Calculated properties

Compound, Space group, Functional, Result, experimental value
Ba2SrTe2, P4/mbm, r2SCAN+rVV10, average volume per atom 39.8 A^3/atom, -
fluorite-type CoSi2, Fm-3m, DFT (r2SCAN), "ħω_p (intraband, unscreened) 6.55 eV; energy of the lowest plasmon mode 21.20 eV; solar absorptance αs (opaque) 42 %; daylight transmission at 10 nm thickness 60 %; mean imaginary part of the interband dielectric function from 800 to 2500 nm 14", plasma energy = 5.8 eV (optical)
C6H5IN2O2, P-1, r2SCAN+rVV10, bulk modulus B 16 GPa, -
SrRhGe, P4/nmm, r2SCAN+rVV10, average volume per atom 24.6 A^3/atom, -